First-principles data

DFT-r2SCAN predicts that an O atom (neighbours In at 2.12 Å (which has 4 O), In at 2.13 Å (5 O), In at 2.16 Å (5 O), Zn at 2.29 Å (4 O); 2.56 Å from the defect) at interstitial H (charge -1; as H on metal; nearest metals Zn at 1.6 Å, In at 2.0 Å, Zn at 3.2 Å, Zn at 3.3 Å and In at 3.7 Å) in low-density amorphous InGaZnO4 (5.53 g/cm³) (remark: not checked against measurements; a learned potential made the glass; usually not the lowest form at this charge; without the cell's charged background, about 0.2 eV higher per unit of positive charge; with the core hole its sign may differ) has an initial-state O 1s core-level shift (CLS) from the mean O binding energy in the defect-free film of -0.51 eV and an initial-state O 1s core-level binding energy shift relative to the same atom in the defect-free structure of -0.74 eV.